Simulation summary

crystal, space group, case, measured, theory, result
(10-11) In2Ni2Mg3 surface, R-3m, slab thickness = 11.5 Å, -, LDA, density of states within about 0.2 eV of the Fermi level 0.479 states/eV per atom
UB2, P6/mmm, "neutral B vacancy, 36-atom cell", -, HSE06, density of states within about 0.4 eV of the Fermi level 0.628 states/eV per atom
zinc-blende InP, F-43m, "(110) surface, 6.2 Å film", bulk InP (F-43m): band gap = 1.35 eV (300 K), PBEsol, calculated band gap 0.5 eV
Te2As2Se, -, two-dimensional crystal, -, HISS, calculated widest gap near the Fermi level 1.419 eV; calculated gap between filled and empty levels 1.419 eV